hexagonal Ga2SSe in P6_3mc, carriers: holes by a model fitted to full electron-phonon transport (PBEsol, on bands fitted to HSE06's, with spin-orbit coupling) -> best power factor with holes, as a mean over directions, by a model fitted to full matrix elements 6.8 μW/(cm K²)
cubic AuBiRa2 in Fm-3m, carriers: holes by a model fitted to full electron-phonon transport (PBEsol, on bands fitted to HSE06's, with spin-orbit coupling) -> best power factor with holes, as a mean over directions, by a model fitted to full matrix elements 29 μW/(cm K²)
2H-lead iodide by a model fitted to full electron-phonon transport (PBEsol, on bands fitted to HSE06's, with spin-orbit coupling) -> best power factor with holes, as a mean over directions, by a model fitted to full matrix elements 2.2 μW/(cm K²)